| Crystal | Case | Theory | Remark | Thermochemical reaction threshold ΔE(0 K) [eV] |
|---|---|---|---|---|
| PF3⁻ formation from Co(PF3)2 by gas-phase DEA with loss of neutral Co(PF3) | - | ωB97M-V//ωB97X-D3(BJ) | not checked against measurements; the double hybrid and the other functionals disagree; spin-contaminated | 1.70 |
| gas-phase EI fragmentation pathway GeF(OH)3 + e⁻ → Ge(OH)3 + F⁺ + 2e⁻ | - | CCSD(T)//ωB97X-D3(BJ) | not checked against measurements | 22.94 |
| polar dissociation of an isolated YI3 molecule to YI2⁺ and I⁻ by electron impact | - | r²SCAN-D4//ωB97X-D3(BJ) | not checked against measurements | 7.30 |
| dissociative electron attachment to gas-phase Pd(OH) giving OH⁻ and Pd | - | ωB97M-V//ωB97X-D3(BJ) | not checked against measurements | 0.47 |
| dissociative ionization of gaseous Ir(CO)2(NO) by electron impact to give Ir(CO)(NO) + CO⁺ + 2 e⁻ | - | ωB97M-V//ωB97X-D3(BJ) | not checked against measurements; unsure, as CCSD(T) disagrees | 15.84 |
| gas-phase dissociative electron attachment e⁻ + EtC≡CEt → CH3CH2CCCH2CH2 + H⁻ | parent molecule: 3-hexyne | PBE0-D3(BJ)//ωB97X-D3(BJ) | not checked against measurements | 3.59 |
| the gas-phase ion-pair formation e⁻ + GaF3(C2H4) → GaF3⁻ + C2H4⁺ + e⁻ | - | r²SCAN-D4//ωB97X-D3(BJ) | not checked against measurements | 8.99 |
| gas-phase dissociative ionization e⁻ + ZnH(NMe2) → ZnH + NMe2⁺ + 2 e⁻ | - | ωB97M-V//ωB97X-D3(BJ) | not checked against measurements; unsure, as CCSD(T) disagrees; a ground state's spin is unsure; the ion is taken intact, though it has a lower isomer | 11.77 |
| gas-phase dissociative ionization e⁻ + Hf(NMe2)(OH)3 → Hf(NMe2)(OH)2 + OH⁺ + 2 e⁻ | - | ωB97M-V//ωB97X-D3(BJ) | not checked against measurements | 18.63 |
| ion-pair production in the gas phase (e + AlCl3(OH2) → H2O⁺ + AlCl3⁻ + e) | - | B2GP-PLYP-D3(BJ)//ωB97X-D3(BJ) | not checked against measurements | 12.26 |
| gas-phase DEA channel AlH(CH=CH2) + e⁻ → C2H3⁻ + AlH | - | r²SCAN-D4//ωB97X-D3(BJ) | not checked against measurements | 1.99 |
| the gas-phase dissociative ionization e⁻ + CoFCl2 → CoCl2⁺ + F + 2 e⁻ | - | ωB97M-V//ωB97X-D3(BJ) | not checked against measurements | 13.46 |